| Formula | Space group | Case | Method | Remark | Result |
|---|---|---|---|---|---|
| beta-trisilicon tetranitride | P63/m, #176 | silicon-site phosphorus adjacent to oxygen at an interstitial site, defect charge of -1 | r2SCAN | - | q_Bader(N) for one atom 3.9 Å from the defect center -2.29 e; q_Bader(Si) for one atom 4.0 Å from the defect center 3.07 e; q_Bader(N) for one atom 4.0 Å from the defect center -2.31 e; q_Bader(Si) for one atom 4.2 Å from the defect center 3.07 e; q_Bader(N) for one atom 4.4 Å from the defect center -2.32 e; 2-atom average of the N net atomic charge (Bader) at 5.3 Å from the defect center -2.32 e |
| α-cristobalite SiO2(101) with 4.9 single silanols per nm² | - | N atom (in C9H17HfN2; bonded to 2 C and Hf; accepting an H bond from O; one of 2 alike) of the adsorbed product of the step O-H* + HfCp(NMe2)3 → O-Hf(C5H5)(NMe2)2* + HNMe2, coverage 0.61 per nm² | r2SCAN on r2SCAN+rVV10 geometries | the product may have lower forms | ground-state QTAIM charge of N -1.30 e; Bader charge of N with the core hole (hole charge included) -1.21 e; Bader electron gain ΔN of the adsorbate in response to core ionization (overestimates the transferred charge) 0.14 |